First-principles data

| Compound | Case | Functional | Remark | Integrated IR absorption intensity per cell, polarised along the surface normal [km/mol] |
|---|---|---|---|---|
| (101)-oriented alpha-cristobalite SiO2 with 4.9 Q3 Si-OH surface sites per nm² | band of the O-H stretch of weakly hydrogen-bonded OH bonded to Hf and Si (mixed with the O-H stretch of hydrogen-bonded OH bonded to Si; one mode per cell) at the reacting site after the step O-HfCl3* + Me2NNH2 → O-HfCl2(NHNMe2)* + HCl (earlier: HfCl4 binds at O-H and loses Cl as HCl), cell area 1.6 nm² | DFT-PBEsol | not checked against measurements; the product may have lower forms | 28 |